A defect pair of an indium vacancy and the hydrogen interstitial in GaInO4Zn [#10] (Ga and Zn ordered in rows, charge -1, spin 1/2, on the In site with 6 O at a mean 2.19 Å, about Cs symmetry, nucleus: O with 1 Zn at 2.02 Å and 2 In at 2.22 to 2.23 Å, with the most spin) was studied in r²SCAN on HSE06 geometries, where its ¹⁷O nuclear quadrupole coupling e²Qq/h equals -12.2 MHz and its N↑ − N↓ in the atom's Voronoi cell equals 0.790 electrons.